First-principles data

compound, symmetry, system, method, result
CrSn3, #139, -, PBEsol+DMFT, maximum PM-phase persistent d-shell moment 4.474 μ_B; largest instantaneous d-shell magnetic moment 4.540 μ_B
V2MoO6, #162, "+3.6% (0001) biaxial strain, out-of-plane dimension fixed", PBEsol+DMFT, maximum PM-phase persistent d-shell moment 1.815 μ_B; largest instantaneous d-shell magnetic moment 2.132 μ_B
Au7AgCoSn3, #44, -, PBEsol+DMFT, maximum PM-phase persistent d-shell moment 1.505 μ_B; largest instantaneous d-shell magnetic moment 1.796 μ_B; mass enhancement m*/m 3.747
Hg2CuTi-type Ti2FeGa, -, -, PBEsol+DMFT, maximum PM-phase persistent d-shell moment 0.512 μ_B; largest instantaneous d-shell magnetic moment 1.822 μ_B; mass enhancement m*/m 1.400
FeCu3C6N6, #162, same cell size and shape as FeAg3C6N6, PBEsol+DMFT, maximum PM-phase persistent d-shell moment 0.916 μ_B; largest instantaneous d-shell magnetic moment 1.653 μ_B
Nb2GaC MAX phase, #194, -1% [0001] uniaxial strain, PBEsol+DMFT, maximum PM-phase persistent d-shell moment 0.000 μ_B; largest instantaneous d-shell magnetic moment 1.694 μ_B; mass enhancement m*/m 1.079
Sr3MgFe2O9, #164, "biaxial ε_∥ = -1.5%, (0001) plane", PBEsol+DMFT, maximum PM-phase persistent d-shell moment 2.844 μ_B; largest instantaneous d-shell magnetic moment 3.112 μ_B
RhAl2, #225, -, PBEsol+DMFT, maximum PM-phase persistent d-shell moment 0.035 μ_B; largest instantaneous d-shell magnetic moment 1.061 μ_B; mass enhancement m*/m 1.027
CoNi5Cu4, #123, -, PBEsol+DMFT, maximum PM-phase persistent d-shell moment 1.067 μ_B; largest instantaneous d-shell magnetic moment 1.674 μ_B; mass enhancement m*/m 2.246
NbAu2, P6/mmm, +3% biaxial strain in the (0001) plane, PBEsol+DMFT, maximum PM-phase persistent d-shell moment 0.125 μ_B; largest instantaneous d-shell magnetic moment 1.779 μ_B; mass enhancement m*/m 1.133
MnFeGe2, #123, "biaxial ε_∥ = -0.75%, (100) plane", PBEsol+DMFT, maximum PM-phase persistent d-shell moment 0.706 μ_B; largest instantaneous d-shell magnetic moment 2.033 μ_B; mass enhancement m*/m 1.655
BiVCl6, #148, -, PBEsol+DMFT, maximum PM-phase persistent d-shell moment 2.014 μ_B; largest instantaneous d-shell magnetic moment 2.241 μ_B
MnFe3Co3, #42, -, PBEsol+DMFT, maximum PM-phase persistent d-shell moment 2.866 μ_B; largest instantaneous d-shell magnetic moment 3.236 μ_B
Ba3FeSn2O9, #164, -, PBEsol+DMFT, maximum PM-phase persistent d-shell moment 3.853 μ_B; largest instantaneous d-shell magnetic moment 4.001 μ_B
SrMnSb2, P4/nmm, -0.75% biaxial strain in the (001) plane, PBEsol+DMFT, maximum PM-phase persistent d-shell moment 4.681 μ_B; largest instantaneous d-shell magnetic moment 4.718 μ_B
VFe2C, #33, -2.25% [100] uniaxial strain, PBEsol+DMFT, maximum PM-phase persistent d-shell moment 0.422 μ_B; largest instantaneous d-shell magnetic moment 1.809 μ_B; mass enhancement m*/m 1.485
V2AlC MAX phase, #194, "biaxial ε_∥ = -0.8%, (11-20) plane", PBEsol+DMFT, maximum PM-phase persistent d-shell moment 0.142 μ_B; largest instantaneous d-shell magnetic moment 1.788 μ_B; mass enhancement m*/m 1.215
cubic perovskite CaRuO3, -, -, PBEsol+DMFT, maximum PM-phase persistent d-shell moment 1.032 μ_B; largest instantaneous d-shell magnetic moment 1.763 μ_B; mass enhancement m*/m 2.213
GdCoPbSi2, #42, -, PBEsol+DMFT, maximum PM-phase persistent d-shell moment 0.042 μ_B; largest instantaneous d-shell magnetic moment 1.319 μ_B; mass enhancement m*/m 1.089
Ta5Ru, C2/m, -, PBEsol+DMFT, maximum PM-phase persistent d-shell moment 0.029 μ_B; largest instantaneous d-shell magnetic moment 1.510 μ_B; mass enhancement m*/m 1.013
B20 MnGe, -, -3% [001] uniaxial strain, PBEsol+DMFT, maximum PM-phase persistent d-shell moment 1.160 μ_B; largest instantaneous d-shell magnetic moment 2.232 μ_B; mass enhancement m*/m 2.531
FeCo2Al, #123, same cell size and shape as FeCo2Sn, PBEsol+DMFT, maximum PM-phase persistent d-shell moment 2.585 μ_B; largest instantaneous d-shell magnetic moment 2.783 μ_B
Ti2Ir5Mn, Amm2, -, PBEsol+DMFT, maximum PM-phase persistent d-shell moment 3.101 μ_B; largest instantaneous d-shell magnetic moment 3.368 μ_B
FeRh4AuGa2, #123, "biaxial ε_∥ = +3%, (001) plane", PBEsol+DMFT, maximum PM-phase persistent d-shell moment 2.963 μ_B; largest instantaneous d-shell magnetic moment 3.102 μ_B